{"compound": "freestanding (101)-oriented tetragonal ZrO2 (P42/nmc) thin film with a thickness of 6 cation layers", "system": "orientation given for a 3.6 × 3.6 × 5.2 Å bulk cell, uncapped, strontium doping in the outermost cation plane, 1 Sr in place of Zr with 1 oxygen vacancy per 45 Å² cell", "method": "r2SCAN on r2SCAN+rVV10 geometries", "remark": "not checked against measurements", "ΔE_sol (host + rock-salt SrO → doped host + monoclinic ZrO2) [eV per Sr]": -1.767, "doping-induced shift of the dopant-side vacuum level relative to the far-side vacuum level [eV]": -0.79}